At the DFT-r2SCAN level, antiperovskite Sc₃PbB shows a formation energy per atom of -0.63 eV atom⁻¹.
According to DFT-r2SCAN, Nd2CuAlO6 (P21/c) has a formation energy per atom of -2.85 eV atom⁻¹.
At the r²SCAN+U+rVV10 level, Ni₂SnO₅ (P1̄, #2) shows a formation energy per atom of -1.28 eV atom⁻¹.
According to DFT-r2SCAN, alpha-LiAlO2 (R-3m) has a formation energy per atom of -2.97 eV atom⁻¹. In experiments on LiAlO2 (phase not stated), the formation enthalpy is -1188.7 kJ/mol (298 K).
According to DFT-PBEsol, ZrNbMn₄ (F4̄3m, #216) has a formation energy per atom of -0.14 eV atom⁻¹.
At the DFT-r2SCAN level, Ag₂PtZrO₅ (Pnma, #62) shows a formation energy per atom of -1.44 eV atom⁻¹.
According to r²SCAN+U, BaCr2ReO6 (P6322) has a formation energy per atom of -2.31 eV atom⁻¹.
According to DFT-HSE06, Ba₂CeTaO₅N (I4mm, #107) has a formation energy per atom of -2.82 eV atom⁻¹.
According to DFT-r2SCAN, CrAs (P6₃/mmc, #194) has a formation energy per atom of -0.40 eV atom⁻¹.
According to r²SCAN+U, NiPd2O3 (Cm) has a formation energy per atom of -0.82 eV atom⁻¹.
According to r²SCAN+rVV10, P2O5 (P21) has a formation energy per atom of -2.10 eV atom⁻¹. In the lab, P4O10 (H (hexagonal), R3c) shows a formation enthalpy of -3009.9 kJ/mol.
According to r²SCAN+rVV10, Bi2O3 (P-1) (no spin) has a formation energy per atom of -1.26 eV atom⁻¹. As measured, Bi2O3 (monoclinic, P21/c) has a formation enthalpy of -574 kJ/mol (298 K).
According to DFT-r2SCAN, BaTiAs₂ (P4/nmm, #129) has a formation energy per atom of -1.21 eV atom⁻¹.
At the DFT-r2SCAN level, MoNiIrSi₂ (I4/mmm, #139) shows a formation energy per atom of -0.36 eV atom⁻¹.
According to DFT-r2SCAN, Sc₂RhIr₁₁Sn₂B₂ (P4mm, #99) has a formation energy per atom of -0.52 eV atom⁻¹.
According to DFT-r2SCAN, Fe₃BeSi₂ (P3̄m1, #164) has a formation energy per atom of -0.21 eV atom⁻¹.
At the DFT-HSE06 level, SrLa₂Re₄O₁₂ (Pmm2, #25) shows a formation energy per atom of -2.08 eV atom⁻¹.
According to r²SCAN+rVV10, AlGeBi (Pm, #6) has a formation energy per atom of 0.06 eV atom⁻¹.
At the DFT-r2SCAN level, TiB₄ (Immm, #71) shows a formation energy per atom of -0.26 eV atom⁻¹.
According to DFT-r2SCAN, Sr₃AlWN₅ (C2/c, #15) has a formation energy per atom of -1.23 eV atom⁻¹.
According to DFT-r2SCAN, BiPaHfO₆ (C2/m, #12) has a formation energy per atom of -3.10 eV atom⁻¹.
According to DFT-r2SCAN, Cr3C2 (Cmcm) has a formation energy per atom of 0.02 eV atom⁻¹. In the lab, Cr3C2 (orthorhombic, Pnma) shows a formation enthalpy of -87.8 kJ/mol (298 K).
According to DFT-r2SCAN, Ba₂CrRuO₆ (P6₃mc, #186) has a formation energy per atom of -2.42 eV atom⁻¹.
At the r²SCAN+U+rVV10 level, Bi₂NiHfO₆ (P2₁/c, #14) shows a formation energy per atom of -2.04 eV atom⁻¹.
According to r²SCAN+rVV10, Ag₂TaXeF₁₁ (Cm, #8) has a formation energy per atom of -2.04 eV atom⁻¹.
At the DFT-r2SCAN level, BiPO₄ (Pnma, #62) shows a formation energy per atom of -2.06 eV atom⁻¹. Experiment gives BiPO4 (monoclinic, P21/c) a formation enthalpy of -2.026 eV/atom.
At the DFT-r2SCAN level, Pb2TiO6 (Pbcn) shows a formation energy per atom of -1.74 eV atom⁻¹.
According to DFT-r2SCAN, Li₂IrTeSe₅ (P1̄, #2) has a formation energy per atom of -0.58 eV atom⁻¹.
At the DFT-r2SCAN level, TaMoFe4 (P63mc) shows a formation energy per atom of 0.01 eV atom⁻¹.
At the DFT-r2SCAN level, YIn4N5 (R3m) shows a formation energy per atom of -0.42 eV atom⁻¹.
At the r²SCAN+U level, Ni2SiO4 (Pmma) shows a formation energy per atom of -2.01 eV atom⁻¹. Measurements on Ni2SiO4 (Pnma) find a formation enthalpy of -329.4 kcal/mol (298 K, from 800-1100 C equilibria, heat capacity assumed equal to Fe2SiO4, CO/CO2 equilibrium).
At the r²SCAN+rVV10 level, AuSbO (Imma, #74) shows a formation energy per atom of -0.52 eV atom⁻¹.